Formula  Case  Method  Remark  Core-level C 1s binding-energy shift (relative to C bonded to 3 H and N in gaseous Zr(NEtMe)4) [eV]
α-cristobalite SiO2(101) with 4.9 single silanols per nm²  C atom (in C6H17N2OZr; bonded to 3 H and N; C-N 1.44 Å) of the adsorbed product of the step O-Zr(NEtMe)3* + H2O → O-Zr(NEtMe)2(OH)* + HNEtMe (earlier: Zr(NEtMe)4 binds at O-H and loses NEtMe as HNEtMe), coverage 0.61 per nm²  HSE06 ΔSCF on r²SCAN+rVV10 geometries  not checked against measurements; the product may have lower forms  -0.05